HSEsol+SOC gives Ru3RhSn8 (No. 89) an atomic volume of 18.8 Å³/atom.

SevenNet-0 (machine-learned potential) gives Mg3Zn2Ag3 (P-62m) an incompressibility of 60 GPa.

rev-vdW-DF2 predicts that Cd4ZnS4Se (No. 160) has a hole conductivity effective mass (directional harmonic mean) of 0.250 m_0.

DFT (PBEsol) predicts that BaRuAs (No. 129) (+2% biaxial strain in the (001) plane, other dimensions held) (remark: without LO-TO splitting) has a top zone-centre optical mode of 256 1/cm.